Calculated properties

EAM (force field) run on tetragonal Al₄Ta₂Zr in I4/mmm, #139 (remark: without LO-TO splitting) finished: top zone-centre optical mode = 322 cm^-1
PBEsol run on cubic Al₇Ni in Fm3̄m, #225, copper on the nickel site, 1 in every 4 substituted finished: average DOS within approximately ±0.4 eV of the Fermi level = 0.412 states/eV per atom
PBEsol run on cubic NiInSb in F4̄3m, #216 (remark: doubtful) finished: average DOS within approximately ±0.4 eV of the Fermi level = 0.349 states/eV per atom
PBEsol run on trigonal VHf₂N₃ in P3̄m1, #164 (remark: doubtful; without LO-TO splitting) finished: top zone-centre optical mode = 568 cm^-1
PBEsol run on orthorhombic PdSr₂O₄ in Pbam, #55, nitrogen on the oxygen site (next to 1 Pd), 1 in every 16 substituted finished: total magnetic moment per cell = 1 μB, maximum local spin moment = 0.590 μB
PBEsol run on (001)-oriented tetragonal CoBa₂N₂ surface in I4/mmm, #139, film 19.0 angstroms in thickness finished: average nearest-neighbor distance ⟨dNN⟩ = 2.154 Å, vertical distance between the film's topmost and bottommost nuclei = 16.40 Å, shortest interatomic distance d_min = 1.693 Å
PBEsol run on monoclinic Zr₆C₂NSe₃ in C2/m, #12, iodine on the selenium site (site 1 of 2), 1 in every 9 substituted finished: average DOS within approximately ±0.4 eV of the Fermi level = 0.424 states/eV per atom
PBEsol run on (100)-oriented tetragonal SnInRh₂ surface in I4/mmm, #139, film 8.7 angstroms in thickness finished: average DOS within approximately ±0.2 eV of the Fermi level = 0.570 states/eV per atom
HSE06 run on Zr2Nb2CN3 in R3m, (11-20) surface, 6.4 Å film finished: average DOS within approximately ±0.2 eV of the Fermi level = 0.297 states/eV per atom
r2SCAN+SOC run on orthorhombic Ga₃In₃PSb₅ in Pmm2, #25, neutral gallium antisite on the antimony site (site 2 of 3), 24-atom cell, μi = μi(pure element) (remark: doubtful: it includes the strain energy of another functional's geometry) finished: formation enthalpy = 1.4 eV
r2SCAN run on tetragonal Rh₃TiSc₂ in P4/mmm, #123 finished: calculated band gap Eg = 0.0 eV
r2SCAN run on Rb2Cd5As4 in Cmcm, neutral Cd vacancy (site 1 of 3), 44-atom cell finished: calculated maximum bandgap in the neighbourhood of the Fermi energy = 0.254 eV, calculated HOMO-LUMO gap = 0.000 eV